At the rev-vdW-DF2 level, surface-bound Ni(c-C(CHCH3)CHCHCHCH) on Ni (111) shows a minimum Ni-Ni bond length between adsorbate and surface of 2.23 angstrom, a shortest C-Ni distance (adsorbate C, surface Ni) of 1.99 angstrom, a d(Ni–C) in the adsorbate of 1.92 angstrom and a r_max(C–C), adsorbate-internal bonds of 1.52 angstrom.

According to rev-vdW-DF2, Ni(CH2CHCH2) adsorbed on Al/Ni-terminated NiAl(110) precovered with 6.4 Al(CH3) per nm² (0.94 nm² cell) (remark: the layer rearranges into a higher form than its reference, and a lower one may exist) has a minimum Ni-Ni bond length between adsorbate and surface of 2.45 angstrom, a shortest Ni-Al distance (adsorbate Ni, surface Al) of 2.55 angstrom, a longest Ni-C bond length in the adsorbate of 2.08 angstrom, a d(C–H) in the adsorbate of 1.09 angstrom and an intra-adsorbate C–C bond length of 1.41 angstrom.